With DFT (PBE), we obtain for Ru3Rh2NiAl6 (Immm) a formation energy of -0.85 eV/atom.